First-principles data

Formula  Space group  Case  Functional  Remark  Result
MoCl5* → MoCl4* + Cl* on Mo(110) already carrying 5.3 × 10¹⁴ NH/cm²  -  surface cell area 1.12 nm²  RPBE//rev-vdW-DF2  the layer rearranges into a higher form than its reference, and a lower one may exist; an adsorbed state may be short-lived; it may split as it lands; further bonds break past the saddle  ETS − EIS, with the adsorbed reactant as initial state 0.11 eV
gaseous SiN  -  name: silicon mononitride  ωB97X-D3(BJ)  -  Si–N distance 1.597 Å
amorphous Si3N4 with surface densities of 4.3 NH2 and 4.3 NH per nm²  -  Hf(NO3)4 adsorbed on a full inhibitor layer of acetic acid (bound by AcOH + NH2* → C2H3O2* + NH3; 4.3 per nm²), less one molecule per cell,, 10 Pa gas pressure, 1.16 nm² cell  transition-state theory on HSE06-D3(BJ)//r²SCAN+rVV10  not checked against measurements; one patch of a glass that a learned potential made; the slab has a lower form; with estimated vibrations  log10 of the equilibrium site occupancy (fraction of sites) by the intact molecule at 250 °C, neglecting reactions -5.5
TiSi2 (titanium disilicide)  Fddd  Ti-on-Si antisite, a < b < c axis setting  r²SCAN + dilute-defect thermodynamics  not checked against measurements  E_f^eff (300 °C, stoichiometric) 2.35 eV; E_f^eff (300 °C, 0.2 at.% excess Si) 5.56 eV; E_f^eff (300 °C, 0.2 at.% excess Ti) 0.00 eV
NbAl3 (niobium trialuminide)  I4/mmm  F interstitial, F absorbed from F2 gas into its preferred site, coordinated to 2 Al and 1 Nb  PBEsol on rescaled r²SCAN geometries  not checked against measurements  solution energy E_sol excluding zero-point energy -0.54 eV; impurity solution energy after r2SCAN zero-point correction -0.50 eV
calcium adatom on the calcium-terminated (100) face of C15-phase Al2Ca  -  lowest-energy termination, no surface reconstruction  r²SCAN  this method missed its lab check on pure metals' adatoms; uses lower magnetic states in which it wasn't relaxed; this ideal face wouldn't be stable in equilibrium  activation energy for migration along the slower of two orthogonal surface axes 0.58 eV; activation energy of diffusion, formation plus migration (along the slower of two perpendicular surface axes, stoichiometric crystal at 300 °C) 1.33 eV; E_mig along the faster of two orthogonal surface directions 0.55 eV; activation energy of diffusion, formation plus migration (along the faster of two perpendicular surface axes, stoichiometric crystal at 300 °C) 1.31 eV
InGaZnO4  P2/m  N on O's site, with its cations ordered, in its lowest form at each charge  HSE  the supercell may bias an open shell's anisotropy; not checked against measurements  minimum principal component of the elastic dipole tensor for q = 0 (positive = expansive) 1.5 eV; intermediate eigenvalue of the elastic dipole tensor in charge state 0 (positive for lattice expansion) 2.2 eV; largest principal value of the elastic dipole tensor in charge state 0 (positive for lattice expansion) 3.5 eV
α-quartz germania  P3121  Ge vacancy defect, charge -1, spin 1/2, about C1 symmetry, nucleus: Ge with 4 O at 1.73 to 1.74 Å, 4.42 Å from the atom with the most spin  DD-PBE0 on HSE06 geometries  this charge is never the stable one  net unpaired spin inside the atomic Voronoi polyhedron 0.000 electrons
the reaction RhCl(PF3)2* + Zn(C2H5)* → Rh(PF3)2* + Zn(C2H5)Cl* on Rh(111)  -  -  harmonic transition-state theory on rev-vdW-DF2  this method missed its lab check on barriers; only an estimate, as no saddle converged; a reactant or product has no intact minimum  log10(kf/s⁻¹) at 200 °C, per site at unit coverages 6.9; log10(kf/s⁻¹) at 300 °C, per site at unit coverages 8.0; log10(kf/s⁻¹) at 400 °C, per site at unit coverages 8.7
surface reaction CH2CHCHC_ads → CHCHCHC_ads + H_ads on NiAl(110), Al/Ni termination  -  -  rev-vdW-DF2  not checked against measurements  surface reaction energy ΔE, each adsorbate in its own cell -0.01 eV
amorphous Ga2O3 (a-Ga2O3)  -  Ga atom (neighbours O at 1.85, 1.86, 1.88 and 1.90 Å; nearest metal Ga at 2.85 Å; 1.86 Å from the defect) at an O vacancy (charge +1; the missing O was bonded to 3 Ga; nearest metals Ga at 1.7 Å, Ga at 1.9 Å, Ga at 2.0 Å, Ga at 3.1 Å and Ga at 3.4 Å)  HSE06 on r²SCAN geometries  a learned potential made the glass; this form is never the stable one in HSE06  s-like net spin within the atom's PAW radius 0.012 electrons; spin-up minus spin-down p occupancy of the atom's PAW sphere 0.011 electrons; local d spin magnetization in the PAW sphere 0.008 electrons
IrAl  Pm-3m  free-standing 0.96 nm diameter [111] nanowire, 28 atoms per repeat, as Al14Ir14, 300 K, current along the wire  PBEsol on rescaled r²SCAN geometries  not checked against measurements; functionals differ widely on its moments; the k-mesh may miscount a channel; very sensitive to the Fermi level  ballistic conductance at -0.2 eV relative to the Fermi level 4.92 G₀; ballistic conductance at -0.1 eV relative to the Fermi level 6.42 G₀; ballistic conductance at +0.1 eV relative to the Fermi level 3.33 G₀; ballistic conductance at +0.2 eV relative to the Fermi level 4.01 G₀
Cu(111) (fcc)/IrAl(110) (CsCl-type) contact  -  listed bottom to top, common cell with 12:5 surface unit cells, peak strain 1.7%, successive crystals' close-packed directions rotated 5°  r²SCAN  an idealized interface  Cu–IrAl interlayer spacing (Cu bottom, IrAl top) 2.21 Å; minimum Cu–Al distance across the lower Cu/upper IrAl interface 2.51 Å; minimum Cu–Ir distance across the lower Cu/upper IrAl interface 2.58 Å
first transition state in the aqueous cleavage of the Si-O bond of Si(OH)3-OZr(OH)3 (a cluster model of a silicate of Zr) by OH⁻  -  3 further explicit waters, etchant at 1 mol/L, associative path; at this point: Si-O forms  ωB97M-V/SMD//B3LYP-D4  -  Wiberg bond index (WBI) for the Si-O bond to the departing group 0.64; intrinsic atomic orbital (IAO) charge on the Si center 1.91 e; leaving O atom charge (IAO) -0.85 e; Wiberg bond order (WBO) of the forming silicon–oxygen bond 0.23
amorphous In-Ga oxide (In:Ga = 1:1)  -  O atom (bonded to 2 In and 1 Ga; 2.60 Å from the defect) at an O vacancy holding two H (charge 0; as two H on metals; the missing O was bonded to 1 In and 2 Ga; nearest metals Ga at 1.9 Å, Ga at 2.0 Å, In at 2.2 Å, In at 3.5 Å and Ga at 3.7 Å)  HSE06 on r²SCAN geometries  such values missed their lab check; a learned potential made the glass  ¹⁷O C_Q 5.35 MHz
non-crystalline CaMgSi2O6  -  reaction Ca-O + H2O → Ca-OH + H-O of one molecule with one Ca-O bond, at one 2.36 Å bond picked as typical, with the attacked Ca bonded to 6 O, and the leaving O to 1 Si, 1 Mg and 1 Ca at angles of 104° and 129° to the bond  PBE0-D3(BJ) on r²SCAN+rVV10 geometries  a learned potential made the glass; the attacked bond doesn't fully break  calculated band gap Eg at Γ for the transition structure 6.24 eV; calculated Γ–Γ gap of the periodic cell in the product configuration 6.21 eV
a free-standing (111) film of 5 cation layers cut from non-polar orthorhombic (Pbcn) HfO2  -  indexed on a 4.9 × 5.7 × 5.2 Å cell, bare  r²SCAN+rVV10  not checked against measurements  interlayer spacing between cation layers 1 and 2 (numbered from the surface, averaged over both faces) 3.018 Å; interlayer spacing between cation layers 2 and 3 (numbered from the surface, averaged over both faces) 3.029 Å
Pbca-phase HfO2:Y (Y on 6.25% of cation sites) with compensating vacancies on 1.56% and further uncompensated vacancies on 3.12% of O sites  -  cell and ions relaxed to zero stress, single Hf30Y2O61 SQS cell  HSE06 on r²SCAN+rVV10 geometries  not checked against measurements; an electronic state is unsure  highest occupied level relative to that of the polar Pca2_1 phase, aligned at the anions 0.11 eV; CBM position referenced to the CBM of the polar Pca21 phase, using anion alignment 0.74 eV
thermal ALD of Ru on Ru(0001) from Ru(cymene)(chd), then (CH3)3CNH2  -  doses: 10 Pa for 2 s then 100 Pa for 10 s, with 5 s purges, chd: 1,3-cyclohexadiene, cymene: p-cymene  a mean-field microkinetic model on RPBE//rev-vdW-DF2 (worse than guessing on published processes)  this model missed its lab check; the model has no sink for the precursor's carbon, so any that stays limits growth; no growth of Ru, with solid C favoured; that may be false, as this functional puts deposition too far uphill  net per-cycle Ru growth at 300 °C 0.00 atoms/nm²; net per-cycle Ru growth at 400 °C 0.00 atoms/nm²
monoclinic ZrO2  P21/c  Rh on Zr's site, net spin 1 μB at charge -4 and 0 μB at charge -5, in a metastable form at charge -5  DD-r²SCAN  one charge is never the lowest (negative U); it has rearranged away from the named sites; a lower electronic state was found; the host also self-traps holes; such values missed their lab check  vertical emission energy for radiative capture of a hole by the defect in charge state -5 4.16 eV
clean W(100) surface  -  one impact of a neutral 15 eV He atom, incident along the normal, on a line that passes 1.08 Å from W at the top and 1.44 Å from W 1.5 Å below the top, slab at 0 K, at the moment of the greatest force on the projectile  r²SCAN+rVV10 on r²SCAN geometries  not checked against measurements; one trajectory, not a mean  potential energy V (zero for the slab at rest with the projectile far away) 11.72 eV
zincite (zinc oxide)  -  substitutional C on the O site, charge -1, Cs symmetry, atom: the defect's C, with 4 Zn as neighbours  r²SCAN  -  largest principal self-force constant with all other atoms frozen 15.3 eV/Å²; middle eigenvalue of the on-site force-constant matrix with all other atoms held fixed 14.2 eV/Å²; minimum principal value of the onsite force-constant tensor Φii (all other atoms clamped) 12.9 eV/Å²
polar orthorhombic (Pca21) Hf0.5Zr0.5O2 with uncompensated vacancies on 3.12% of the O sites  -  (111) film at +2% biaxial strain, one quasi-random Hf16Zr16O62 cell  GGA-PBEsol  not checked against measurements  cell parameter a 5.286 Å; b-axis length 5.080 Å; c-axis lattice parameter 5.068 Å
amorphous oxide with a metal composition of In:Ga:Zn = 5:1:3  -  O atom (bonded to 3 In and 1 Ga; 3.25 Å from the defect) at interstitial H (charge -1; as a hydroxyl; nearest metals Ga at 2.4 Å, Ga at 2.5 Å, In at 2.6 Å, Zn at 3.0 Å and In at 3.1 Å)  r²SCAN  not checked against measurements; a learned potential made the glass; it may ionize in a larger cell; metals trap two of the electrons, and in HSE06 such forms are almost never as stable as charge +1; includes a lasting rearrangement of the glass; without the cell's charged background, about 0.2 eV higher per unit of positive charge; with the core hole its sign may differ  initial-state ΔBE(O 1s) vs. the O mean in the defect-free film -0.13 eV; O 1s binding energy shift in the initial-state approximation, relative to the same atom without the defect 0.18 eV